Simulation summary

Q: What does r2SCAN shifted to the HSE06 gap give for SrGaPO (P63mc)?
A: The ordinary index no at 589 nm (E ⊥ c) is 2.83 and the refractive index nc at 589 nm is 2.27.

Task: estimate the r2SCAN meta-GGA result for the scandium nickel carbide Sc4NiC2 (#63).
Answer: intraband plasma frequency 2.40 eV, vF,rms 2.42 ×10⁵ m/s, electrical resistivity times electron MFP 25.2 ×10⁻¹⁶ Ω m², lowest plasma frequency ωp 1.55 eV, ωp,max 3.41 eV and electrical resistivity times electron mean free path (ρ·λ) for transport along the best axis 16.6 ×10⁻¹⁶ Ω m²